Simulation summary

1. ZrNbSb (space group I4/mmm), (100) in-plane biaxial strain of -1%: hybrid DFT (HSE06) mean density of states in a window of roughly ±0.2 eV centred on EF 0.428 states/eV per atom, strain energy per atom 1.431 meV atom⁻¹, average in-plane stress (tensile positive) -1.138 GPa
2. MoTaC2 (space group P3m1): r²SCAN+SOC mean density of states in a window of roughly ±0.2 eV centred on EF 0.422 states/eV per atom
3. MgRh5 (space group P-62m): TM mean density of states in a window of roughly ±0.2 eV centred on EF 1.210 states/eV per atom
4. FeNiCu2 (space group P4mm): DFT (PBEsol) mean density of states in a window of roughly ±0.2 eV centred on EF 0.688 states/eV per atom, average electron speed at the Fermi level 3.931 10⁵ m/s, spin polarisation near the Fermi level -40.49 %, highest spin magnetic moment among all atomic sites 2.535 μB
5. CuAl (space group P4mm): AM05 mean density of states in a window of roughly ±0.2 eV centred on EF 0.307 states/eV per atom
6. NbRuNiAl (space group I-4m2), under 6 GPa: hybrid DFT (HSE06) mean density of states in a window of roughly ±0.2 eV centred on EF 0.105 states/eV per atom
7. Ti2Ir (space group I4/mmm): BEEF-vdW mean density of states in a window of roughly ±0.2 eV centred on EF 0.443 states/eV per atom, average electron speed at the Fermi level 4.322 10⁵ m/s, Hill-averaged shear modulus GH 98.16 GPa, Young's modulus (Voigt–Reuss–Hill average) 249.0 GPa, elastic stiffness coefficient c11 301.1 GPa, elastic stiffness coefficient c12 117.4 GPa
8. TiRuAuSn (space group I-4m2): LAK mean density of states in a window of roughly ±0.2 eV centred on EF 0.919 states/eV per atom, average electron speed at the Fermi level 2.213 10⁵ m/s